First-principles data

We ran PBEsol on Fe<sub>12</sub>CoNi<sub>3</sub> (No. 221) and found that its bulk modulus K is 204 GPa.

We ran AM05 on a Sb dopant on a Ti site in Hf<sub>2</sub>TiSiO<sub>8</sub> (No. 119) (1-in-4 replacement) (remark: doubtful: it includes the strain energy of another functional's geometry) and found that its substitutional energy is 8.3 eV.

When the (001) surface of FrVTe2 (C2/c) (8.5 Å film) is calculated with HISS (remark: doubtful: this k-mesh is coarse for a metal), the electron affinity (EA) is 3.6 eV.

When the (100) surface of Ca2CuF8 (C2/m) (13.3 Å film) is calculated with PBEsol, the surface energy per unit area is 0.5 J/m2.

When a Na dopant on a Mn site in hexagonal Mn<sub>3</sub>Ge (1-in-18 replacement) is calculated with r²SCAN+rVV10, the density of electronic states g(E) within roughly 0.4 eV on either side of the Fermi level is 0.697 states/eV per atom, the spin polarization around the Fermi energy is -36.47 %, the net spin magnetic moment per cell is 61.33 Bohr magnetons and the max. atomic spin moment m<sub>s</sub> is 3.812 Bohr magnetons.

We ran r2SCAN on the (11-20) surface of SrCa2Mg2Ga2 (R-3m) (7.3 Å film) and found that its density of electronic states g(E) within roughly 0.2 eV on either side of the Fermi level is 0.877 states/eV per atom.

We ran PBEsol on N substituting for O (1-fold site) in MoPO5 (P4/n) (5% N) and found that its net spin magnetic moment per cell is 2.999 Bohr magnetons and its max. atomic spin moment m<sub>s</sub> is 0.757 Bohr magnetons.

We ran r2SCAN on the (001) facet of BaPdIn (No. 12) (thickness t = 5.7 Å) and found that its surface energy per unit area is 0.4 J/m2.

We ran HSE06 on the neutral Si vacancy (site 4 of 10) in SnGe<sub>3</sub>Si<sub>10</sub> (No. 160) (42-atom supercell, referenced to the pure elements) (remark: doubtful: it includes the strain energy of another functional's geometry) and found that its energy of formation is 1.3 eV.

We ran r²SCAN+rVV10 on W substituting for Ta in Ti7TaC4 (R3m) (1 in 4) and found that its density of electronic states g(E) within roughly 0.4 eV on either side of the Fermi level is 0.554 states/eV per atom.

When an In dopant on an Au site in Mg<sub>3</sub>Au (No. 185) (1-in-6 replacement) is calculated with PET-OMat-S (machine-learned potential), the substitutional energy is 1.4 eV.

When the (10-10) facet of InBiO<sub>2</sub> (No. 194) (thickness t = 8.7 Å) is calculated with HISS, the calculated band gap is 0.0 eV.

We ran r2SCAN on a neutral Sr vacancy (site 2 of 2) in Sr3HfNb2O9 (P4/mmm) (30-atom cell, from the pure elements) and found that its energy of formation is 2.7 eV.

When neutral antisite Pd on the Ga sublattice in Y<sub>2</sub>PdGa (No. 225) (32-atom supercell, referenced to the pure elements) is calculated with HSE06 (remark: doubtful: it includes the strain energy of another functional's geometry), the energy of formation is -0.9 eV.

When Gd3YO6 (R-3) is calculated with PBEsol, the max. atomic spin moment m<sub>s</sub> is 6.846 Bohr magnetons.

When a Ru dopant on an Ir site (9-fold site) in Ir<sub>5</sub>Sn<sub>7</sub> (No. 107) (1-in-15 replacement) is calculated with SevenNet-0 (machine-learned potential), the substitutional energy is 0.0 eV.

We ran optB88-vdW on an Au dopant on a Rh site in La<sub>2</sub>Rh<sub>3</sub>Ni (No. 166) (1-in-12 replacement) (remark: doubtful: it includes the strain energy of another functional's geometry) and found that its substitutional energy is 0.1 eV.

When an Ir dopant on an In site in β-InSe (1-in-16 replacement) is calculated with MS0 (remark: doubtful), the net spin magnetic moment per cell is 0.222 Bohr magnetons and the max. atomic spin moment m<sub>s</sub> is 0.128 Bohr magnetons.

We ran r2SCAN on a Ta dopant on a Mo site in W<sub>7</sub>Mo (No. 166) (1-in-4 replacement) and found that its density of electronic states g(E) within roughly 0.4 eV on either side of the Fermi level is 0.457 states/eV per atom.

When a Sb dopant on a Sn site in Ba<sub>2</sub>Sr<sub>3</sub>Ga<sub>5</sub>Sn (No. 187) (1-in-4 replacement) is calculated with PBEsol (remark: doubtful), the density of electronic states g(E) within roughly 0.4 eV on either side of the Fermi level is 0.347 states/eV per atom.

We ran vdW-DF-C09 on a Fe dopant on a Pt site (site 7 of 7) in Pt<sub>7</sub>NiSi<sub>8</sub> (No. 6) (1-in-14 replacement) (remark: doubtful: it includes the strain energy of another functional's geometry) and found that its substitutional energy is 0.2 eV.

When K<sub>2</sub>RuO<sub>2</sub>F<sub>4</sub> (No. 12) is calculated with LDA, the calculated HOMO-LUMO gap is 0.937 eV.

When the (101) surface of Ti4Co5Cu (P4/mmm) (8.7 Å film) is calculated with r²SCAN+rVV10 (remark: doubtful), the net magnetic moment μ is 0.3 μB per atom.

We ran HSE06 on the (010) facet of GaAl<sub>2</sub>PSb<sub>2</sub> (No. 8) (thickness t = 8.4 Å) and found that its calculated lowest direct bandgap is 1.643 eV.